Simulation summary

At the optB88-vdW//r2SCAN+rVV10 level, MoCl5 adsorbed on a full inhibitor layer of CF3COOH (bound by CF3COOH → C2O2F3* + ½ H2; 5.6 per nm²), less one molecule per cell, on bare TiN(100) (1.78 nm² cell) (remark: not checked against measurements) shows a molecular adsorption energy, E(surface + molecule) − E(surface) − E(molecule) of -0.62 eV.
According to r2SCAN ΔSCF on HSE06 geometries, an O atom (bonded to 2 Al at 1.70 to 1.81 Å with an angle of 156°; 4.7 Å from the defect's centre; 3.7 Å into the amorphous Al2O3 from the interface) at an O vacancy (charge 0; 5.2 Å into the amorphous Al2O3 from the interface) in a stack of a-Al₂O₃ on a-InGa₃Zn₂O₈ (remark: atoms' shifts narrowly missed their lab check; one small model of the interface; includes this model's interface dipole) has a ΔEB(O 1s) referenced to the average line position inside the a-InGa₃Zn₂O₈ layer without the defect of -1.26 eV.